DFT results

With r2SCAN, we obtain for a (301)-oriented surface of orthorhombic perovskite LuCoO3 (spin polarization neglected) (remark: may be polar) a γ_surf of 2.00 J m⁻².